DFT results

According to VASP (PBEsol, Makov-Payne), threefold F in HfO2, 2.1 nm on 1.45 nm of SiO2 with a dipole of −0.14 V has a binding energy of 0.000 eV, a base-10 logarithm of the threshold voltage drift in millivolts of -0.631, a log₁₀ of the gate dielectric leakage in A/cm² of -3.43 and a log₁₀ of the random telegraph noise (RTN) in µV of 1.94.